lithium tin bromide (Li₂SnBr₄) in C2/m | r2SCAN+rVV10 | me* along b: 0.24 m_0 | electron effective mass along a direction 5° from [100]: 0.52 m_0 | electron effective mass in a direction tilted 5 degrees from the perpendicular to the ab plane: 1.1 m_0
Ti2FeRhSb2 in R3m | r2SCAN | ħω_p: 1.21 eV | rms electron group velocity at EF: 1.77 ×10⁵ m/s | figure of merit ρ0λ: 63.6 ×10⁻¹⁶ Ω m² | minimum unscreened plasma frequency: 0.29 eV | highest plasma frequency ωp in any direction: 1.47 eV | ρλ product along the best axis: 43.6 ×10⁻¹⁶ Ω m²
strontium silver manganese chloride (SrAgMnCl₆) in P3̄1c | r2SCAN+U+rVV10 | N(EF): 0.22 per eV per atom
lead lutetium fluoride (PbLu₂F₈) in C2/m | r2SCAN | per-atom electron population of the occupied Pb(6s) states: 1.9 | barycentre of the filled part of the Pb 6s band referenced to the valence band edge Ev: -3.94 eV | per-atom electron population of the occupied Pb(6p) states: 0.6 | barycentre of the filled part of the Pb 6p band referenced to the valence band edge Ev: -2.99 eV | per-atom electron population of the occupied Lu(5d) states: 1.0 | barycentre of the filled part of the Lu 5d band referenced to the valence band edge Ev: -3.09 eV